Computed values

r2SCAN run on Ca2ScO3 [C2/m] finished: E_form = -3.15 eV atom⁻¹
r2SCAN+rVV10 run on KScO2 [R-3m] finished: V/N = 13.5 A^3/atom
r2SCAN run on Y4Ru2Te3 [C2/m] finished: E_form = -1.13 eV atom⁻¹
r2SCAN+rVV10 run on HgCd3S4 [P-3m1] finished: theoretical density = 5.37 g/cc, atomisation energy per atom = 2.59 eV atom⁻¹, D(EF) = 0.053 per eV per atom
r2SCAN run on Na2Mg3Cl8 [R-3m] finished: V/N = 23.4 A^3/atom
r2SCAN run on K2NbVO6 [Imm2] finished: magnetization M = 0.00 μB per atom
r2SCAN run on Na5Li3Nb8O24 [Pm] finished: V/N = 11.5 A^3/atom
r2SCAN run on Rh2SiP [P21/m] finished: E_form = -0.81 eV atom⁻¹